Computed values

monoclinic InAgTe$_{2}$O$_{8}$ (space group C2/m) ((001) biaxial strain, ε$_{∥}$ = +3%, ε$_{⊥}$ = 0) was studied in hybrid DFT (HSE06), where its average distance from each atom to its closest neighbor equals 1.872 Å, its shortest Te nearest-neighbour distance equals 1.791 Å and its longest Te bond length in the first coordination shell equals 1.827 Å.